DFT results

Task: estimate the PBE result for Co6GeSi2 (P-62m).
Answer: V/N 11.6 A^3/atom